## C interstitial near the amorphous Al2O3/amorphous InGaZn4O7 interface, 3.5 Å into the amorphous InGaZn4O7 from interface 2, bonded to 3 O at charge +4, bonded to 1 In + 2 O at charge +2
HISS results
remark: one site in one model; shallow levels aren't counted; includes a wider rearrangement of the stack
stable charge with the Fermi level at the VBM of amorphous InGaZn4O7: 4 e
stable charge with the Fermi level at the CBM of amorphous InGaZn4O7: 2 e

## La on Hf's site near the interface of amorphous HfO2 on amorphous InGaZn4O7, 0.8 Å into the amorphous HfO2 from interface 1, at a site bonded to 5 O
HSE06 results
remark: one site in one model; shallow levels aren't counted
stable charge with the Fermi level at the VBM of amorphous InGaZn4O7: 1 e
stable charge with the Fermi level at the CBM of amorphous InGaZn4O7: -1 e